DFT results

Compound; Space group; System; Theory; Remark; Total magnetization of the cell [μ_B]; Largest on-site spin moment [μ_B]
Li3Sb; Fm-3m; neutral Sb vacancy, 32-atom cell; DFT-LDA; doubtful: the moment doesn't fit the electron count, so bands are partly filled on this k-mesh; 0.852; 0.060
GaB2N2As; #8; neutral N-site vacancy (4-fold site), supercell size: 36 atoms; DFT-LDA; doubtful; 0.250; 0.046
vacancy-ordered double perovskite Cs2PtI6; -; Te replacing I, 16.7% Te substitution; DFT (PBEsol); doubtful; 0.251; 0.083
anatase-type SnO2; #141; N replacing O, on 1 of 20 sublattice sites; r2SCAN meta-GGA; -; 1; 0.731
GeSiO4; #5; N replacing O (site 2 of 5), 4.17% N substitution; PBE+D3(BJ); -; 1; 0.526
Si2N2O; Cmc21; Cl substituting for O, 1 in 6; DFT (PBE); -; 1; 0.161
In2Ga2Se3Te; P3m1; Ge substituting for Ga (site 1 of 2), under -3% of biaxial strain in the (0001) plane (on the ordered crystal's own axes), 12.5% Ge; PBE+D3(BJ); doubtful: the moment doesn't fit the electron count, so bands are partly filled on this k-mesh; 0.764; 0.065
BaPdF4; #140; neutral H in an interstitial position, supercell size: 24 atoms; PW91; -; 1; 0.811
Zr4Co4BiSb3; #215; neutral interstitial Co, supercell size: 24 atoms; DFT (PBE); doubtful: the moment doesn't fit the electron count, so bands are partly filled on this k-mesh; 2.259; 1.286
BaThBr6; Pmma; Sc substituting for Th, 1 in 4; r2SCAN+D3(BJ); -; 0.998; 0.137
InFe3O6; #146; Co replacing Fe (site 3 of 3), on 1 of 12 sublattice sites; DFT (PBEsol); -; 15; 3.728
SnSiO4; #113; neutral Si-site vacancy, supercell size: 24 atoms; DFT (PBE); -; 3.969; 0.515
LiCl; #166; S replacing Cl, biaxial ε∥ = +1% on (111), 3.7% S; DFT (PBEsol); -; 1; 0.534
Na2H6SeSO10; #1; Pb replacing Na (site 1 of 2), on 1 of 4 sublattice sites; r2SCAN meta-GGA; -; 1; 0.238
PbCdI4; #166; neutral Cd-site vacancy, supercell size: 24 atoms; PBE+D3; doubtful: the moment doesn't fit the electron count, so bands are partly filled on this k-mesh; 1.852; 0.263
ZrSiC2; #186; Sc replacing Zr, +1% biaxial strain in the (0001) plane (indexed on the ordered cell), 25% Sc doping; DFT (PBE); -; 0.960; 0.352